| crystal | system | theory | remark | number of free electrons per dopant |
|---|---|---|---|---|
| Zn2SnO4 (P4122) with 12.5% of the Zn sites occupied by Al (3.1×10²¹ cm⁻³) | charge-neutral periodic doping, site bonded to 6 oxygen atoms, cell fixed to the undoped r2SCAN lattice, no spin-orbit interaction | r2SCAN meta-GGA | not checked against measurements | 1 |